Calculated properties

We ran r2SCAN on Ca₂Ni₃CuSb₄ (space group P4̄m2) and found that its interband ε2 (3 eV) is 11 and its interband ε2 (5 eV) is 7.5.